When indium substituting for hafnium complexed with lanthanum substituting for hafnium in m-HfO₂ is calculated with PBE0 (remark: the host may rearrange around In_Hf–La_Hf(0)), the metastable acceptor level (0/-1) above E_v is 1.73 eV.